ordered Hf₀.₄Ti₀.₆N (I4/mmm, tetragonal); LAK (remark: doubtful: it includes the strain energy of another functional's geometry); ΔHf: -1.81 eV per atom
LiGaTe2 (R3m); r2SCAN+rVV10 (remark: doubtful: it includes the strain energy of another functional's geometry); ΔHf: -0.25 eV per atom